* (001)-oriented monoclinic GeSi5 surface (space group P2/c), d_slab = 16.4 Å, hydrogen termination: LDA (remark: doubtful: the cell's symmetry or starting geometry may have kept it from a lower structure) ionization potential 4.9 eV
* In5P4Sb (space group Imm2), (100) surface, 8.5 Å film: HSE06 mean distance to the nearest neighbour 2.556 Å, distance between the film's outermost nuclei 7.607 Å, shortest distance between two atoms 2.514 Å
* orthorhombic MoO2Cl2 (space group Pmc21), two-dimensional (2D) nanosheet, 2L: HISS+SOC computed band gap 3.7 eV
* triclinic H2CuFe2As2O10 (space group P-1), Sn substituting for As, 1 out of 4: r²SCAN+rVV10 (remark: not the ground state) net spin moment of the cell 21 μB, largest spin moment on one atom 4.023 μB
* Zr3Ta5C8 (space group Cm), neutral Ta vacancy (site 4 of 5), 48-atom cell: PBEsol density of states within about 0.4 eV of the Fermi level 0.271 states/eV per atom
* Pt2Ag5, (100)-oriented film, t_film ≈ 9 Å, surface ∥ parent {310}_cubic, outermost Ag → Li: PBEsol (remark: doubtful) density of states within about 0.2 eV of the Fermi level 0.342 states/eV per atom
* orthorhombic CuSiO3 (space group Pmma), As substituting for Cu, 1 out of 6: DD-r²SCANH (remark: not the ground state) computed gap between filled and empty levels 1.555 eV, net spin moment of the cell 4 μB, largest spin moment on one atom 0.790 μB
* Ga3Al2As4Sb (space group Cm), (010) surface, 4.1 Å film: HSE12s computed smallest direct gap 2.367 eV
* (11-20)-oriented rhombohedral PtFeO2 surface (space group R-3m), 6.9 Å thick layer: HSE06 net moment 1.2 μB per atom
* tetragonal La4RhPd (space group P4/mcc), neutral Pd-site vacancy, relative to the pure elements, supercell of 24 atoms: PBEsol defect formation energy 1.7 eV
* TiNiC (space group P-62m), neutral Ni vacancy, 27-atom cell: PBEsol (remark: doubtful: the average over energy may be far from the value at the Fermi level itself, and can even change the other way) density of states within about 0.4 eV of the Fermi level 0.507 states/eV per atom
* Tl4ZnHgSn2S8 (space group P2): PBEsol volume 26 Å³ per atom